According to PBEsol+U, orthorhombic MoW2O9 [Cmmm, no. 65] (remark: doubtful) has an electron effective mass m* of 0.25 mₑ.

At the PBE+D3(BJ) level, a two-dimensional structure of monoclinic Bi4Sb2Se3Te6 [Cm, no. 8] (layer number N = 1) shows an electron effective mass m* of 0.10 mₑ.

According to r2SCAN+rVV10, a two-dimensional structure of hexagonal InS (indium(II) sulfide) [P63/mmc, no. 194] (layer number N = 1) has an electron effective mass m* of 0.25 mₑ.

Experiment gives MoS2 (P63/mmc) an electron mass of 0.85 m_e (approximate, electron-doped surface layer, density of order 1e13 cm-2, ARPES). At the non-SCC DFTB+LJ (tight binding) level, 3R-molybdenum(IV) sulfide shows an electron effective mass m* of 0.85 mₑ.

At the PBE level, orthorhombic Hf2TiSiO8 [Imm2, no. 44] shows an electron effective mass m* of 1.37 mₑ.

At the PBE+D3(BJ) level, cubic ZnHgIn4S8 [F-43m, no. 216] shows an electron effective mass m* of 0.09 mₑ.

According to GLLB-SC, trigonal MgCd2ZnS4 [P3m1, no. 156] has an electron effective mass m* of 0.21 mₑ.

According to rev-vdW-DF2, a two-dimensional structure of CdI2-type hafnium(IV) selenide (4 ML) has an electron effective mass m* of 0.33 mₑ.

According to LDA, a two-dimensional structure of trigonal ZrPI [P3m1, no. 156] (layer number N = 1) has an electron effective mass m* of 0.54 mₑ.

At the PBEsol level, orthorhombic Ga5P2As3 [Imm2, no. 44] shows an electron effective mass m* of 0.06 mₑ.

According to PBE, orthorhombic In2SeS [Pmn21, no. 31] has an electron effective mass m* of 0.33 mₑ.

At the PBE level, monoclinic Mg3Hg3SeS5 [Cm, no. 8] shows an electron effective mass m* of 0.10 mₑ.